Calculated properties

Crystal	System	Theory	Remark	Lower-limit uptake-rate ratio of bare germanium to SiO2 at 500 °C (log10 scale)	Lower-limit uptake-rate ratio of bare germanium to SiO2 at 600 °C (log10 scale)	Upper limit of log10 selectivity (ratio of uptake rates) for bare Ge over SiO2 at 500 °C	Upper limit of log10 selectivity (ratio of uptake rates) for bare Ge over SiO2 at 600 °C
bare buckled-dimer Ge(100)-p(2×2) vs a-SiO2 (4.1 OH/nm²)	initial uptake of Si3H8 with no inhibitor, precursor pressure at the surface 10 Pa	transition-state theory on rev-vdW-DF2//r2SCAN+rVV10 (no better than guessing on published processes)	this method missed its lab check on sticking probabilities; first steps on ideal surfaces, not a film's selectivity; one patch of a glass that a learned potential made; the limits are for a further step that takes 1 s or no time; the slab has a lower form; this approach missed its lab check on selectivity	4.1	2.9	6.5	5.8